Calculated properties

When Pt1 Si2 Y3 Zn3 in P-62m, hexagonal is calculated with DFT-PBEsol, the N(E) within ~0.2 eV of E_F is 0.429 states/eV per atom, the G_Hill is 54.59 GPa, the isotropic Young's modulus in the Voigt–Reuss–Hill (VRH) scheme is 138.4 GPa, the elastic stiffness c11 is 152.1 GPa, the elastic stiffness c12 is 43.00 GPa and the elastic stiffness c13 is 91.84 GPa.